Calculated properties

amorphous InGaZnO4 of low density (5.53 g/cm³), O atom (bonded to 2 In and 1 Ga at 1.84 to 2.10 Å), defect-free, quenched sample 3 by LAK on r2SCAN geometries (remark: such values missed their lab check; a learned potential made the glass) → quadrupole coupling C_Q of ¹⁷O 5.52 MHz